Formula; System; Functional; Result
cubic perovskite SrWO3; -; BEEF-vdW; formation enthalpy -2.38 eV/atom
θ-tantalum nitride; +1.5% (10-10) biaxial strain; r2SCAN meta-GGA; "electronic density of states near the Fermi level (within about 0.2 eV) 0.025 states/eV per atom; strain-induced change in total energy 11.94 meV per atom; mean in-plane stress (negative in compression) 11.68 GPa"